DFT results

Within r²SCAN, Y5Rh4Au (P4/mmm, tetragonal) is found to have a ρλ product along the least favorable axis of 18.1 ×10⁻¹⁶ Ω m².